Computed values

Within DFT-r2SCAN, monoclinic ClO4Ta in P2_1 is found to have an electronic permittivity of 4.78.